Crystal & Symmetry & Theory & Result & experiment \\
\hline
Ca4F10Mn & R-3m & r2SCAN+U & highest spin moment in any atom-centred sphere 4.36 Bohr magnetons & - \\
Al8Cr4Sc & I4/mmm & r²SCAN & net magnetic moment μ 0.00 μB per atom & - \\
CuTi & P4mm & r²SCAN & NN Cu–Cu separation 2.51 Å; dNN(Ti–Cu) 2.60 Å & - \\
N3ScZr2 & Immm & HSE06 & calculated bandgap energy 0.00 eV & - \\
In4Pt4Y3 & Immm & r²SCAN & unscreened intraband plasma energy 3.83 eV; lowest of the three principal unscreened plasma energies 2.98 eV; energy of the lowest-lying plasmon 12.68 eV; −ε′/ε″ (633 nm) 0.28; solar absorptivity of the opaque material 39 %; T_lum (film thickness 10 nm) 29 % & - \\
14H-silicon carbide & - & r²SCAN & average electron effective mass 0.50 m0 & SiC (α, P63mc): electron mass = 0.6 m_e (averaged effective mass) \\
C24H18CuN8O2 & P-1 & r2SCAN+rVV10 & band-gap shift per unit pressure -8.5 meV/GPa; calculated hydrostatic deformation potential of the gap (dE_g/dlnV) 0.13 eV; calculated dE_g^dir/d ln V 0.23 eV; bulk modulus of elasticity 15.5 GPa & - \\
Fr3LiPb4 & Cmcm & r²SCAN & mean Bader effective charge QB of Fr 0.67 e; mean Bader effective charge QB of Li 0.87 e; mean Bader effective charge QB of Pb -0.72 e & - \\
AlAuCuZr & P-6m2 & r²SCAN & mean Bader atomic volume of zirconium 14.3 Å3; mean Bader atomic volume of copper 17.0 Å3; mean Bader atomic volume of gold 26.4 Å3; mean Bader atomic volume of aluminum 9.9 Å3 & - \\
HfVF6 & Fm-3m & r2SCAN+U & mean Bader atomic volume of hafnium 9.8 Å3; mean Bader atomic volume of vanadium 10.4 Å3; mean Bader atomic volume of fluorine 16.5 Å3 & - \\
manganese sesquioxide & P-1 & r2SCAN+U & effective hole mass 13° away from the [111] direction 1.1 m0; hole effective mass at 12° from the b axis 2.9 m0; effective hole mass 14° away from the [10−1] direction 5.1 m0 & - \\
Au2In2Pd3 & C2/m & r²SCAN & dNN(Pd–In) 2.77 Å; dNN(Au–In) 2.81 Å & - \\
Gd2(C2O4)(HPO3)2·4H2O & P-1 & HSE06 & calculated minimum direct band gap 5.64 eV & - \\
Mg4PtRhSi2 & P-6m2 & r²SCAN & abs. cross section per particle volume (small sphere in water, 400–700 nm) 17 μm²/μm³; abs. cross section per particle volume (small sphere in water, 700–1350 nm) 6.0 μm²/μm³ & - \\
La3Rh2Pd2Ge4 & Immm & r²SCAN & mean Bader effective charge QB of La 1.59 e; mean Bader effective charge QB of Rh -0.66 e; mean Bader effective charge QB of Pd -0.94 e; mean Bader effective charge QB of Ge -0.40 e & - \\
B2O13S3Sr & Pnma & r²SCAN & conduction-band effective mass along a 0.57 m0; electron effective mass along c 0.57 m0; electron effective mass along b 0.61 m0 & - \\
rhombohedral perovskite lanthanum cobalt oxide & - & r2SCAN+U & EFG tensor eigenvalue Vzz for La 4.78 ×10²¹ V/m²; (Vxx − Vyy)/Vzz at the La site 0.00; La quadrupolar coupling constant CQ (absolute value) 23.8 MHz; highest ν_NQR(La) 5.10 MHz; EFG tensor eigenvalue Vzz for Co -2.68 ×10²¹ V/m²; (Vxx − Vyy)/Vzz at the Co site 0.00 & - \\
Cs2KCrF6 & Fm-3m & r2SCAN + spin-orbit coupling & magnetization due to electron spin 0.19 T & - \\
Mg4PtCu2 & R-3m & r²SCAN & dNN(Mg–Cu) 2.62 Å; dNN(Mg–Pt) 2.72 Å & - \\
C16H8O10V2 & I4_122 & r2SCAN+rVV10 & formation energy -0.74 eV atom⁻¹ & - \\
GaSiSr & Pmmm & r²SCAN & average interband ε₂ between 800 and 2500 nm 11 & - \\
RhSe6Cl3 & R-3c & HSE06 & calculated bandgap energy 2.60 eV & - \\
GeInNaSe4 & I-4 & r2SCAN + spin-orbit coupling & valence-band split-off energy 0.37 eV; spin-orbit-induced spin splitting in the valence band 49 meV; linear spin-splitting coefficient for holes 0.36 eV Å; conduction-band spin splitting 0.00 meV & - \\
Co3GaGe2 & P6/mmm & r²SCAN & unscreened intraband plasma energy 3.21 eV; energy of the lowest-lying plasmon 18.37 eV; solar absorptivity of the opaque material 46 %; T_lum (film thickness 10 nm) 32 %; average interband ε₂ between 800 and 2500 nm 37 & - \\
RbSn2MoF8 & P-1 & r2SCAN+U & me* (DOS) 0.91 m0; effective density of states in the conduction band at room temperature 2.2e+19 cm⁻³; energy distance to the next-lowest conduction band with the same spin orientation 0.38 eV; effective hole mass 23 m0; effective hole mass for density of states calculations 13 m0; valence band effective density of states Nv at room temperature 1.2e+21 cm⁻³ & - \\
Cu6MnSe8Ta & F-43m & r²SCAN & mean local plus induced spin moment per Mn atom 2.18 Bohr magnetons & - \\
Al4Ir2LaNi & R-3m & r²SCAN & Ni quadrupolar coupling constant CQ (absolute value) 4.87 MHz; highest ν_NQR(Ni) 2.44 MHz & - \\
Hf2NiIr5 & Pbam & r²SCAN & mean Bader effective charge QB of Hf 1.86 e; mean Bader effective charge QB of Ni -0.08 e; mean Bader effective charge QB of Ir -0.73 e & - \\
V6FeSn & Pm-3 & r²SCAN & slope of ln(magnetic moment) vs. ln(volume) 3.74; bulk modulus of elasticity 166 GPa & - \\
Sr2ScMoO6 & P21/c & r2SCAN+U shifted to the HSE06 gap & calculated absorption onset relative to the band gap 0.64 eV; optical absorption edge at 10 μm⁻¹ (direct transitions only) 1.85 eV; 589 nm absorption coefficient due to k-conserving transitions 12 per μm; limiting efficiency of a 0.5-micrometre-thick solar cell based on the direct absorption spectrum 12.0 % & - \\
Co2Hf2Sn & P4/mbm & r²SCAN & Hf 5d contribution to N(EF) in states per eV per Hf atom 0.25; Co 3d contribution to N(EF) in states per eV per Co atom 0.20; Sn 5s contribution to N(EF) in states per eV per Sn atom 0.012; Sn 5p contribution to N(EF) in states per eV per Sn atom 0.099 & - \\
tellurium & P6_3mc & r2SCAN+rVV10 shifted to the HSE06 gap & static index of refraction (electronic only) 6.54; ion-clamped dielectric constant 42.8; 589 nm refractive index 4.24; long-wavelength Δn 0.104; Δn at 589 nm 0.978; optical absorption edge at 1 μm⁻¹ (direct transitions only) 0.61 eV & Te (P3121): size of the birefringence = 1.45 (single crystal); Te (trigonal, P3121): refractive index = 4.8 (polycrystal, extrapolated to infinite wavelength), electronic permittivity = 22.9 (in the basal plane) \\